Calculated properties

Formula & Case & Method & ⟨d(F–Ga)⟩ (2 neighbors, defect F with the smaller minimum F–Ga distance) [Å] & ⟨d(F–Ga)⟩ (2 neighbors, defect F with the larger minimum F–Ga distance) [Å] \\
\hline
alpha-GaN & F-F pair (F_N–F_N), charge state +2, C1 symmetry & HSE06 at r2SCAN's lattice & 2.051 & 2.089 \\